Calculated properties

According to r2SCAN+U, Ca2Ni3O8 (C2/m) has an atomic volume of 11.1 Å³ per atom.

According to r2SCAN+U, CuMoO4 (I-4) has a net magnetization of 0.17 Bohr magnetons per atom.

At the the learned potential PET-MAD, at its own relaxed structure and not DFT's level, ordered K0.5Li1.5O (P31m) shows a MLIP-relaxed volume of 11.51 Å³ per atom, a formation energy from a machine learning potential at its own optimized geometries of -1.750 eV per atom and a ΔE_MLIP vs. competing phases (all phases MLIP-relaxed) of 43 meV atom⁻¹.

According to r2SCAN+rVV10, the (0001) facet of boron nitride (BN) (P6_3/mmc) has an ionization potential (IP) of 5.77 eV.

According to r2SCAN, Na2ThP2 (R-3m) has an atomic volume of 25.3 Å³ per atom.

According to r2SCAN, Ba2PdAu (Pmn21) has a heat of formation of -0.69 eV per atom.

At the r2SCAN+D4 level, ThHfTe2F4 (P4mm) shows an atomic volume of 20.3 Å³ per atom.

At the r2SCAN level, NaCa2YO4 (I4/mmm) shows a net magnetization of 0.00 Bohr magnetons per atom.